Formula  Case  Theory  Remark  Result
theta-Al2O3  nearest-neighbor F_O–N_O pair, charge +1, spin 1/2, on the O site with 3 Al at a mean 1.83 Å and the O site with 3 Al at a mean 1.79 Å, about C1 symmetry, nucleus: Al with 3 O at 1.75 to 1.79 Å and 1 N at 1.83 Å, 1.83 Å from the atom with the most spin  PBEsol on HSE06 geometries  -  ²⁷Al nuclear quadrupole coupling constant (NQCC) 5.24 MHz; net spin within the atom's Voronoi cell 0.005 electrons
Ru at the coincidence interface of Ir(111) with N-terminated wurtzite AlN(000-1)  one solute atom per 0.77 nm², matched at 4:3 surface cells, rotated by 30°, AlN strained by 1% and 1%  r2SCAN  this method missed its lab check; an idealized interface, with no sites tried inside the AlN; the fracture surfaces are metastable  Δ(2γ_int) per solute atom in the Rice-Wang model, solute on the Ir fracture surface (negative = embrittling) -0.06 eV; ΔW_sep (solute on the Ir fracture surface) -0.01 J m-2
non-crystalline Ga-Zn oxide of metal composition Ga:Zn = 1:2  Zn atom (bonded to 5 O; 2.42 Å from the defect) at an O vacancy holding one H (charge -1; as H on metal; the missing O was bonded to 1 Ga and 3 Zn; nearest metals Zn at 1.7 Å, Ga at 1.9 Å, Zn at 1.9 Å, Zn at 2.0 Å and Zn at 3.5 Å)  r2SCAN  not checked against measurements; a learned potential made the glass; it may ionize in a larger cell; metals trap two of the electrons, and in HSE06 such forms are almost never as stable as charge +1; without the cell's charged background, about 0.2 eV higher per unit of positive charge; with the core hole its sign may differ  initial-state Zn 1s core-level binding energy shift relative to the Zn average in the defect-free film -0.16 eV; initial-state Zn 1s core-level shift (CLS) from the same atom's binding energy in the pristine structure -0.19 eV
Ge vacancy defect near the (001) Ge/GeO2 interface  on the Ge side, 3.5 Å from interface 1, site with 4 Ge nearest neighbors, Fermi level at the Ge valence band maximum, Ge reservoir  HSE06  one site in one model; a nearby site is lower; a lower state of another sort isn't counted; not converged with the cell's size; not checked against measurements  defect formation energy in charge state 0 3.28 eV; defect formation energy in charge state -1 3.22 eV
fluorinated monoclinic HfO2(-111), with 18.3 F per nm²  ligand transfer F* + TiCl4 → Cl* + TiFCl3, which hands Cl to a top Hf atom (originally bonded to 5 F and 3 O; already with 2 Cl in place of as many F; already 2.8 Å from its original site), 1.31 nm² cell  r2SCAN+rVV10  this method missed its lab check on barriers; a higher saddle may lie on the way; a lower path may exist; the barrier may be largely the molecule's release from another site; the starting surface has a lower form; the surface is metastable, as it has a lower form  transition state energy with respect to the separated reactants 0.42 eV; reverse activation energy from an intermediate 0.07 eV
W(110) (clean)  band of the umbrella of CH3 bonded to N (mixed with the antisymmetric deformation of CH3 bonded to Si and W; 2 modes per cell) at the reacting site after the step SiMe3(NMe2) → SiMe3* + NMe2*, 1.1 nm² per periodic cell  r2SCAN+rVV10  the product may have lower forms  band composition (share of the assigned motion) 70 %
amorphous SiC:H with a hydrogen content of 42 at.% (simulation cell Si40C44H60)  reaction Si-H + HBr → Si-Br + H2 of one molecule with one Si-H bond, representative 1.48 Å bond, attacked Si with 1 H, 1 C and 2 Si neighbours, leaving H with 1 Si neighbours  rev-vdW-DF2 on r2SCAN+rVV10 geometries  barely checked against measurements; the glass is a bond-switching model; other bonds change too; probably about 0.2 eV too low, to judge by coupled cluster on molecules; the highest of 2 saddles; the molecule is no longer intact at the start; a higher saddle may lie on the way  energy barrier relative to the most stable pre-reaction complex at the bond 1.75 eV
non-crystalline In-Zn oxide of metal composition In:Zn = 1:2  Zn atom (with a share of the trapped electrons; neighbours O at 1.94, 1.95 and 2.00 Å; nearest metal In at 2.61 Å; 3.31 Å from the defect) at interstitial H (charge -1; as a hydroxyl; nearest metals In at 2.5 Å, In at 2.6 Å, In at 2.8 Å, In at 2.9 Å and In at 3.3 Å)  HSE06 ΔSCF on r2SCAN geometries  not checked against measurements; a learned potential made the glass; metals trap two of the electrons, and in HSE06 such forms are almost never as stable as charge +1; includes a lasting rearrangement of the glass; without the cell's charged background, about 0.2 eV higher per unit of positive charge  Zn 2p XPS binding energy shift vs. the mean over Zn atoms in the defect-free film -0.02 eV
a 4-atom Fe cluster on Si(111), with one CH3 on each top Si atom  lowest form found, unreacted with the surface  HSE06+D3(BJ)//r2SCAN+rVV10  the same calculation in r2SCAN+rVV10 missed its lab check; may include a change of the surface itself; an atom lies within the surface; the lowest form lies wholly beneath the top layer; the flat form isn't level  −E_form per atom of the adsorbed cluster, relative to isolated adatoms (positive = stable) 0.17 eV; energy released per atom on forming the adsorbed cluster from free gas-phase atoms (positive if exothermic) 2.28 eV; E_2 + E_2 − E_N (adsorbed clusters, N the total number of atoms) 0.24 eV
Ta(110) (clean surface)  surface Ta atom (bonded to 10 Ta, and to Ga of the adsorbate; level with the adsorbate-free surface's top heavy atom; one of 2 alike) beside reacted GaMe3 (split into CH3Ga (on Ta) and 2 × CH3 (on Ta)), adsorbed at an areal density of 0.81/nm²  RPBE ΔSCF on r2SCAN+rVV10 geometries  its lab check passed, but had no case like this; other products may be lower  BE(Ta 4f7/2) relative to the Fermi edge with single-line experimental calibration 21.74 eV; ΔBE(Ta 4f7/2) vs. the substrate peak 0.17 eV
rutile SnO2  Os_Sn, charge +3, spin 1/2, about D2h symmetry, nucleus: Sn with 6 O at 2.05 to 2.12 Å, 5.87 Å from the atom with the most spin, mean of 4 alike  HSE06  -  net spin within the atom's Voronoi cell 0.001 electrons; d-orbital spin population in the atom's PAW sphere 0.001 electrons
Mo-site La in free-standing 2H-MoSe2 single layer  -  rev-vdW-DF2  such values missed their lab check  ε(1−/2−) − E_v 1.40 eV; E_c − ε(1−/2−) 0.10 eV; position of the -1/-2 defect transition level relative to E_vac -4.14 eV